Simulation summary

compound  system  method  remark  result
clean (100) facet of ZrN  ordered monolayer of the amine C8H19N (R-NH2 → RNH2*, R = octyl), Γ = 3.82 molecules nm⁻², 2/cell  r2SCAN+rVV10 on rev-vdW-DF2 geometries  not checked against measurements  grafting energy per molecule from the vapour onto the ungrafted surface (favourable when negative) -1.66 eV; work function Φ of the uncoated substrate 2.29 eV
(0001) face of bare titanium  ordered monolayer of the carboxylic acid C13H26O2 (R-COOH → RCOO* + ½ H2, R = dodecyl), Γ = 4.49 molecules nm⁻², 1/cell  optB88-vdW on rev-vdW-DF2 geometries  not checked against measurements; r2SCAN+rVV10's magnetism here may be an artefact; a carboxylate has bent over, and binds through its carbon too; without spin, though the layer may be magnetic  grafting energy per molecule from the vapour onto the ungrafted surface (favourable when negative) -6.35 eV
clean (110) facet of NiAl  ordered monolayer of the alkyne C14H26 (R-C≡CH → RCC* + ½ H2, R = dodecyl), Γ = 4.33 molecules nm⁻², 1/cell  r2SCAN+rVV10 on rev-vdW-DF2 geometries  not checked against measurements  grafting energy per molecule from the vapour onto the ungrafted surface (favourable when negative) -2.44 eV; work function Φ of the uncoated substrate 4.90 eV
bare monoclinic ZrO2(-111)  ordered monolayer of the thiol C7H8S (R-SH → RS* + H*, R = benzyl, H* on a surface anion), 4.51 molecules per nm², 2 per cell  BEEF-vdW on rev-vdW-DF2 geometries  not checked against measurements; protons moved, so the layer isn't quite the equation's product  grafting energy per molecule from the vapour onto the ungrafted surface (favourable when negative) -0.97 eV
(111) face of bare iridium  ordered monolayer of the alkyne C20H38 (R-C≡CH → RCC* + ½ H2, R = octadecyl), Γ = 4.49 molecules nm⁻², 2/cell  optB88-vdW on rev-vdW-DF2 geometries  not checked against measurements; a thicker slab probably binds a little more strongly  grafting energy per molecule from the vapour onto the ungrafted surface (favourable when negative) -3.50 eV
bare WC(0001), ending in W  ordered monolayer of the carboxylic acid C9H18O2 (R-COOH → RCOO* + ½ H2, R = octyl), 5.47 molecules per nm², 2 per cell  r2SCAN+rVV10 on rev-vdW-DF2 geometries  not checked against measurements  grafting energy per molecule from the vapour onto the ungrafted surface (favourable when negative) -2.70 eV; work function Φ of the uncoated substrate 5.15 eV
(111) face of bare gold  ordered monolayer of the carboxylic acid C7H5F9O2 (R-COOH → RCOO* + ½ H2, R = 1H,1H,2H,2H-perfluorohexyl), Γ = 2.29 molecules nm⁻², 1/cell  r2SCAN+rVV10 on rev-vdW-DF2 geometries  not checked against measurements; without the herringbone reconstruction  grafting energy per molecule from the vapour onto the ungrafted surface (favourable when negative) -0.34 eV; work function Φ of the uncoated substrate 5.29 eV
clean rutile GeO2 (110) surface  ordered monolayer of the phosphonic acid C8H19O3P (R-PO(OH)2 → RPO3H* + H*, R = octyl, H* on a surface anion), Γ = 4.2 molecules nm⁻², 3/cell  optB88-vdW on rev-vdW-DF2 geometries  not checked against measurements; sensitive to the slab's thickness; not every molecule is bonded to the surface; a proton has passed between the heads, so the equation gives their average form  grafting energy per molecule from the vapour onto the ungrafted surface (favourable when negative) -3.34 eV